Simulation summary

The reaction Si-F + HF → Si-F + HF of one molecule with one Si-F bond in fluorinated silicate glass (SiOF) containing 7 at.% F (Si36F8O68 cell) (at one 1.59 Å bond picked for a low product, with the attacked Si bonded to 1 F and 3 O, and the leaving F to 1 Si) was studied in r²SCAN+rVV10 (remark: this method missed its lab check on reaction energies; the glass is a bond-switching model; an exchange, so it measures only a rearrangement of the glass), where its E_products − E_reactants (free molecule and empty glass as reactants, byproduct removed to the gas phase) equals 0.00 eV. Within rev-vdW-DF2, the reaction CH3CHCH2* → CH3CHCH* + H* on Co/Si-terminated CoSi(100) is found to have a C-H separation at the saddle point for the dissociating bond of 1.42 Å, a transition-state imaginary-mode wavenumber with immobile slab atoms, sign dropped of 474 1/cm, a net Bader charge of the adsorbate at the transition state of -0.74 e and a ΔZPE‡ (forward) of -0.14 eV.